First-principles data

formula & space group & system & method & result \\
\hline
AlGa$_{3}$Y$_{4}$ & Pmm2 & neutral interstitial Xe atom, 32-atom supercell & hybrid DFT (HSE06) & density of states within about 0.4 eV of the Fermi energy 0.508 states/eV per atom \\
RuTa$_{5}$ & C2/m & - & DFT (r2SCAN) & volume per atom 17.2 Å³/atom \\